DFT-r2SCAN gives a neutral H interstitial in BaEuSi4 (space group P-3m1) (24-atom cell) a DOS within ~0.4 eV of E_F of 0.542 states/eV per atom, a DOS spin polarization near E_F of 45.41 %, a cell spin magnetic moment of 27.58 μ_B and a maximum spin magnetic moment on a single atom of 6.737 μ_B.

DFT-PBE gives the (101) Mn2BaP2 surface (space group I4/mmm) (10.9 Å film) a WF of 3.83 eV.

DFT-r2SCAN predicts that the (11-20) surface of Hg2STe (space group R3m) (8.8 Å film) has an electron affinity (EA) of 4.40 eV.

DFT-PBE gives the (10-10) surface of WCu5 (space group P6322) (7.7 Å film) a WF of 4.13 eV.